1. rock-salt ScN (Fm-3m), +1.12% shear strain between [110] and [001]: DFT-PBEsol lowest optical phonon at the zone centre (negative if imaginary) 301.2 cm⁻¹
2. Sr₂CdOsO₆ (Fm3̄m, cubic): MACE-MPA-0 (machine-learned potential) lowest optical phonon at the zone centre (negative if imaginary) -188.8 cm⁻¹
3. LiAg₂BN₂ (I4/mmm, tetragonal): PET-OMat-S (machine-learned potential) lowest optical phonon at the zone centre (negative if imaginary) -189.0 cm⁻¹
4. B3N2P (P3m1): PET-OMat-S (machine-learned potential) lowest optical phonon at the zone centre (negative if imaginary) 165.9 cm⁻¹
5. CeRu4P12 (Im-3), at 8 GPa: MACE-MPA-0 (machine-learned potential) lowest optical phonon at the zone centre (negative if imaginary) 96.07 cm⁻¹
6. half-Heusler HfNiSn (F-43m), -1.5% uniaxial strain along [111]: optB88-vdW lowest optical phonon at the zone centre (negative if imaginary) 162.4 cm⁻¹
7. TaTi₂IrO₈ (Pmmm, orthorhombic): PET-OMat-S (machine-learned potential) lowest optical phonon at the zone centre (negative if imaginary) -182.6 cm⁻¹
8. PdNi₃ (Fm3̄m, cubic): PET-OMat-S (machine-learned potential) lowest optical phonon at the zone centre (negative if imaginary) 168.7 cm⁻¹
9. MgCdZn₆S₈ (P4̄2m, tetragonal): SevenNet-0 (machine-learned potential) lowest optical phonon at the zone centre (negative if imaginary) 67.34 cm⁻¹
10. NaLi2F3 (Immm): DFT-PBEsol lowest optical phonon at the zone centre (negative if imaginary) -79.16 cm⁻¹, mean electronic relative permittivity 2.007
11. chalcopyrite CdSiAs2 (I-42d): DFT-PBEsol lowest optical phonon at the zone centre (negative if imaginary) 43.98 cm⁻¹
12. Al₄P₃As (P4̄m2, tetragonal): PET-OMat-S+D3(BJ) (machine-learned potential) lowest optical phonon at the zone centre (negative if imaginary) 88.38 cm⁻¹
13. LaIrSi₃ (I4mm, tetragonal), -3% biaxial strain in the (001) plane, other dimensions held: PET-OMat-S (machine-learned potential) lowest optical phonon at the zone centre (negative if imaginary) 123.6 cm⁻¹
14. InGaTe₂ (I222, orthorhombic), -4.5% biaxial strain in the (001) plane, other dimensions held: PET-MAD-S 1.6 (machine-learned potential) lowest optical phonon at the zone centre (negative if imaginary) -45.33 cm⁻¹
15. R8 Si (R3̄, rhombohedral), +2% biaxial strain in the (0001) plane, other dimensions held: DFT-PBEsol lowest optical phonon at the zone centre (negative if imaginary) 127.8 cm⁻¹
16. In₂Al₃P₂As₃ (R3m, rhombohedral), at 8 GPa: MACE-MPA-0+D3(BJ) (machine-learned potential) lowest optical phonon at the zone centre (negative if imaginary) 37.38 cm⁻¹